Calculated properties

Compound	Case	Method	Remark	Reaction energy for separately adsorbed reactants and products [eV]
reaction dmbd* → CH3C(CH)C(CH2)CH3* + H* on Ru(0001)	dmbd: 2,3-dimethylbutadiene	optB88-vdW//rev-vdW-DF2	not checked against measurements	-0.37